[DFT (LDA)] ordered Mg0.4Zn0.6O (No. 8), Mn_Zn (site 3 of 3), site fraction 1/9: net μ_spin per cell = 5 Bohr magnetons, largest atomic spin magnetic moment = 4.201 Bohr magnetons
[PBE+D3(BJ)] ordered CdTe0.75Se0.25 (No. 215): polycrystalline shear modulus in the Voigt-Reuss-Hill approximation = 12.08 GPa, Young's modulus E in the Hill approximation = 33.05 GPa, E_mix (ref. CdTe and CdSe, both F-43m) = 9.379 meV/atom, ν (Hill average) = 0.368, longitudinal sound speed in the polycrystalline material = 3.199 km/s, transverse elastic wave velocity in the polycrystal = 1.464 km/s
[DFT-PBEsol] Al2InGa3Sb6(010) (No. 8), t_film = 19.7 Å: CBM depth below vacuum = 4.11 eV
[PBE0@PBE] Hf2ZrSe6 (No. 12), 2D sheet, 1-layer: CBM depth below vacuum = 4.30 eV
[DFT (LDA)] CsMgCl3 (P63/mmc), (10-10) surface, 6.2 Å film: CBM depth below vacuum = 0.58 eV
[r²SCAN+D3(BJ)] ordered Hf0.5Ti0.5SeTe (No. 156), Te_Se⁰ (next to 3 Ti), 24 atoms/cell: average displacement of first-nearest-neighbor atoms away from the defect site = 0.078 Å, maximum displacement of a host atom from its unrelaxed position = 0.079 Å
[DFT-PBEsol] ordered Sc0.5In0.5N(110) (No. 123), t_film = 11.4 Å: IP = 3.85 eV
[DFT-PBE] beta-Si3N4 (P63/m), (0001) surface, 4.4 Å film: CBM depth below vacuum = 4.59 eV; vs experiment: Si3N4 (amorphous): electron affinity = 2.1 eV